Simulation summary

Calculations on the initial uptake of HfCl4 with no inhibitor on clean Cu(111) vs. amorphous TiO2 with 4.1 OH/nm² (precursor supplied at 10 Pa) with transition-state theory on optB88-vdW//r²SCAN+rVV10 (no better than guessing on published processes) (remark: r2SCAN+rVV10 missed its lab check on sticking probabilities; first steps on ideal surfaces, not a film's selectivity; one patch of a glass that a learned potential made; the limits are for a further step that takes 1 s or no time; this approach missed its lab check on selectivity; uptake on TiO2 may be too high) yield a lower limit of log10 of the uptake rate on Cu(111) over that on TiO2 (150 °C) of -8.1, a lower limit of log10 of the uptake rate on Cu(111) over that on TiO2 (250 °C) of -9.6, a lower limit of log10 of the uptake rate on Cu(111) over that on TiO2 (350 °C) of -10.6, a upper limit of log10 of the uptake rate on Cu(111) over that on TiO2 (150 °C) of 0.0, a upper limit of log10 of the uptake rate on Cu(111) over that on TiO2 (250 °C) of 0.0 and a upper limit of log10 of the uptake rate on Cu(111) over that on TiO2 (350 °C) of 0.0.